Calculated properties

- Ga2 S1 Se2 (I4₁md): r²SCAN+rVV10 median energy of the optical transitions 5.961 eV
- Pb1 S2 (Pnnm): r²SCANh median energy of the optical transitions 4.833 eV
- Bi2 Ca1 O4 (C2/m): WC median energy of the optical transitions 6.128 eV
- Mg3 S2 Se2 Zn1 (Cmm2), 1/1 superlattice: WC median energy of the optical transitions 6.051 eV
- Ge1 Se4 Sn1 (P222₁), 2/2 superlattice: r²SCAN+D3(BJ) median energy of the optical transitions 4.942 eV
- Al2 In1 N1 P2 (P3m1): revTPSS median energy of the optical transitions 4.672 eV
- Hf1 O4 Zr1 (I4₁/a): PBEsol (remark: doubtful: a label or description may not fit the structure that was computed) median energy of the optical transitions 8.385 eV
- tetragonal scheelite BiVO4 (I41/a): mBJ median energy of the optical transitions 6.152 eV
- Ga1 O4 V1 (I4̄): r2SCAN median energy of the optical transitions 6.708 eV
- SiGe (P21), 2 + 2 superlattice: PBEsol median energy of the optical transitions 2.323 eV
- Cd2 O1 Te1 (I4̄2d): r2SCAN median energy of the optical transitions 3.421 eV
- Ba2 Hg1 O4 Zn1 (P2₁/m), 2/2 superlattice: r2SCAN median energy of the optical transitions 7.459 eV